Simulation summary

* V16N17 (P-6m2): r2SCAN meta-GGA volume per atom 8.5 A^3/atom
* sulvanite-type Cu3VTe4, neutral Cu vacancy: r2SCAN+rVV10 total magnetic moment change ΔM upon vacancy formation 0.00 Bohr magnetons
* MnFe2S4(001) surface (I-4), slab: large: the study of adsorption in HSE06 (starting from r2SCAN's structures) hybrid-DFT (HSE06) adsorption energy for *H -0.42 eV
* MnCo2B (Pnma): r2SCAN meta-GGA E_compound − E_competing phases 16 meV per atom, density of states at the Fermi energy 0.41 per eV per atom
* Cu11Mg2BeInSn5Te20 (I-4): r2SCAN+rVV10 density of states at the Fermi energy 0.02 per eV per atom
* Ta3Sb5O16 (P1): G0W0@r2SCAN (with r2SCAN's spin-orbit coupling added) calculated direct QP gap (G₀W₀+SOC) 4.56 eV, lowest direct bandgap relative to the fundamental bandgap (one-shot GW with spin-orbit interaction) 0.03 eV
* Au2Ir3Te9 (Cmcm): r2SCAN meta-GGA volume per atom 25.6 A^3/atom
* Ta5W17GeSb (I4/mmm): r2SCAN meta-GGA formation energy from the elements -0.05 eV/atom